Calculated properties

PBEsol gives Rb3LuBrCl5 in P1 a static dielectric constant ε0 of 6.9.